Calculated properties

When Pt$_{12}$Ga$_3$Si [P4/mmm] is calculated with DFT (r2SCAN), the 450 nm reflectance is 66 %, the 550 nm reflectance is 63 %, the 633 nm reflectance is 62 % and the 650 nm reflectance is 61 %.

When LaMnGa3 [I-4m2] is calculated with DFT (r2SCAN), the 450 nm reflectance is 54 %, the 550 nm reflectance is 52 %, the 633 nm reflectance is 55 % and the 650 nm reflectance is 55 %.

When Cu$_2$TaS$_4$ [P-42m] is calculated with r²SCAN+rVV10, the 450 nm reflectance is 26 %, the 550 nm reflectance is 18 %, the 633 nm reflectance is 18 % and the 650 nm reflectance is 19 %.

We ran DFT (r2SCAN) on MgScSe$_2$ [P-3m1] and found that its 450 nm reflectance is 15 %, its 550 nm reflectance is 7 %, its 633 nm reflectance is 8 % and its 650 nm reflectance is 9 %.

When Rh$_4$Zn$_2$GaGe [P4/mmm] is calculated with DFT (r2SCAN), the 450 nm reflectance is 50 %, the 550 nm reflectance is 49 %, the 633 nm reflectance is 49 % and the 650 nm reflectance is 49 %.

When Sc$_2$GaN [R-3m] is calculated with DFT (r2SCAN), the 450 nm reflectance is 40 %, the 550 nm reflectance is 47 %, the 633 nm reflectance is 45 % and the 650 nm reflectance is 45 %.

We ran DFT (r2SCAN) on Ca$_2$RhAuN [P4/mmm] and found that its 450 nm reflectance is 55 %, its 550 nm reflectance is 62 %, its 633 nm reflectance is 61 % and its 650 nm reflectance is 62 %.

When Ni$_3$Zn$_2$ [R-3m] is calculated with DFT (r2SCAN), the 450 nm reflectance is 44 %, the 550 nm reflectance is 54 %, the 633 nm reflectance is 58 % and the 650 nm reflectance is 58 %.

We ran DFT (r2SCAN) on Ba$_2$Zn$_{17}$ [R-3m] and found that its 450 nm reflectance is 74 %, its 550 nm reflectance is 72 %, its 633 nm reflectance is 71 % and its 650 nm reflectance is 71 %.

When La2Mg4RhAg [Amm2] is calculated with DFT (r2SCAN), the 450 nm reflectance is 57 %, the 550 nm reflectance is 61 %, the 633 nm reflectance is 61 % and the 650 nm reflectance is 61 %.

We ran DFT (r2SCAN) on RuRh6Pt [P4/mmm] and found that its 450 nm reflectance is 77 %, its 550 nm reflectance is 81 %, its 633 nm reflectance is 82 % and its 650 nm reflectance is 82 %.

When RhCuZn$_6$ [Pmm2] is calculated with DFT (r2SCAN), the 450 nm reflectance is 51 %, the 550 nm reflectance is 59 %, the 633 nm reflectance is 65 % and the 650 nm reflectance is 66 %.